With DFT-HSE06, we obtain for Au$_6$In$_2$SnSb [#187] a calculated band gap of 0.00 eV.

Calculations on AlMo5 [Cmmm] (+0.75% biaxial strain in the (010) plane) with HSEsol yield a calculated band gap of 0.00 eV.

With GLLB-SC, we obtain for MgAgAlSe$_3$ [#8] (uniaxial [010] strain of -3%, laterally clamped) a calculated band gap of 2.27 eV.

With B1WC, we obtain for BaSb3 [P21/c] (-3.6% biaxial strain in the (001) plane) a calculated band gap of 1.10 eV.